DFT results

At the PET-MAD-S 1.6+D3(BJ) (machine-learned potential) level, MgZn4CdHg4Se4Te6 (P1) shows a G_VRH of 17.54 GPa, a Hill Young's modulus EH of 46.82 GPa, a largest normal-mode wavenumber at the simulation cell's Brillouin-zone center of 285.1 cm^-1, an enthalpy of mixing ΔH_mix from the P1 end members Zn2CdHg2Se2Te3 and MgZn2Hg2Se2Te3 of -2.381 meV per atom, a VRH Poisson's ratio of 0.335 and a vL (polycrystal) of 3.307 km s⁻¹.